DFT results

We ran ωB97X-D3(BJ) on gaseous SiMe3(Me-amd) (name: (N,N'-dimethylacetamidinato)trimethylsilane) and found that its shortest center-to-ligand Si-C distance is 1.868 Å, its max. central atom-ligand distance d(Si-C) is 1.881 Å, its shortest center-to-ligand Si-N distance is 1.778 Å, its max. central atom-ligand distance d(Si-N) is 2.780 Å, its min ∠C-Si-C is 107 deg and its largest angle subtended at Si by two C atoms is 112 deg. We ran ωB97X-D3(BJ) on gaseous SiMe2(OEt) (name: ethoxodimethylsilicon) and found that its shortest center-to-ligand Si-C distance is 1.871 Å, its max. central atom-ligand distance d(Si-C) is 1.881 Å, its r(Si-O) is 1.658 Å, its carbon–silicon–carbon angle is 111 deg, its θ_min(C–Si–O) is 105 deg and its θ_max(C–Si–O) is 110 deg. We ran ωB97X-D3(BJ) on gaseous SiMe3(nBu)⁺ (doublet, cation of: butyltrimethylsilane) and found that its shortest center-to-ligand Si-C distance is 1.842 Å, its max. central atom-ligand distance d(Si-C) is 2.183 Å, its min ∠C-Si-C is 99 deg and its largest angle subtended at Si by two C atoms is 117 deg. We ran ωB97X-D3(BJ) on gaseous Si(vinyl)4⁺ (doublet, rearranged, cation of: tetravinylsilane) and found that its shortest silicon–carbon distance is 1.812 Å. We ran ωB97X-D3(BJ) on gaseous SiMe2(CF3) (name: dimethyl(trifluoromethyl)silicon) and found that its shortest center-to-ligand Si-C distance is 1.868 Å, its max. central atom-ligand distance d(Si-C) is 1.941 Å, its min ∠C-Si-C is 106 deg and its largest angle subtended at Si by two C atoms is 114 deg. We ran ωB97X-D3(BJ) on gaseous SiMe2(vinyl)⁻ (singlet, anion of: dimethyl(vinyl)silicon) and found that its shortest center-to-ligand Si-C distance is 1.915 Å, its max. central atom-ligand distance d(Si-C) is 1.941 Å, its min ∠C-Si-C is 97 deg and its largest angle subtended at Si by two C atoms is 100 deg. When gaseous SiMe2(NMe2)⁻ (singlet, anion of: (dimethylamido)dimethylsilicon) is calculated with ωB97X-D3(BJ), the shortest center-to-ligand Si-C distance is 1.944 Å, the max. central atom-ligand distance d(Si-C) is 1.956 Å, the r(Si-N) is 1.827 Å, the carbon–silicon–carbon angle is 97 deg, the θ_min(C–Si–N) is 100 deg and the θ_max(C–Si–N) is 102 deg.